r2SCAN-D4//ωB97X-D3(BJ) predicts that the gas-phase TaBr₅ + AlH₃ ligand-exchange product complex before dissociation into TaHBr₄ and AlH₂Br (singlet) (remark: not checked against measurements) has a H_rel (298 K, separated reactants as zero) of -157.4 kJ mol⁻¹.
ωB97M-V//ωB97X-D3(BJ) predicts that the product complex for the gas-phase abstraction reaction RuOF₄ + SiH₃ → RuOF₃ + SiH₃F (doublet) (remark: not checked against measurements) has a H_rel (298 K, separated reactants as zero) of -409.6 kJ mol⁻¹.
ωB97M-V//ωB97X-D3(BJ) gives the complex formed between Al(CH₃)₃ and SiH(NH₂)₃ in the gas phase before they react to yield AlH(CH₃)₂ and Si(CH₃)(NH₂)₃ (singlet; second reactant: a molecular model of a hydride on nitride; surface modeled: silicon nitride) (remark: not checked against measurements) a H_rel (298 K, separated reactants as zero) of -95.6 kJ mol⁻¹.
PW6B95-D3(BJ)//ωB97X-D3(BJ) predicts that the product complex of the gas-phase reaction Si(CH3)3(N(CH3)2) + B(OH)(OSiH3)2 → Si(CH3)3(OB(OSiH3)2) + HN(CH3)2 (singlet; second reactant: a molecular model of boron's hydroxyl; surface modeled: silica) (remark: not checked against measurements) has a H_rel (298 K, separated reactants as zero) of -113.7 kJ mol⁻¹.